Simulation summary

Within PBEsol on r2SCAN geometries, the single Shockley stacking fault (1SSF) (4,2) on the (0001) plane of SiC in P6$_3$mc (6H polytype, Zhdanov numbers counted towards the Si face, under 2% tensile biaxial strain in the plane) (remark: not checked against measurements) is found to have a fault energy per unit area of 2.7 mJ/m².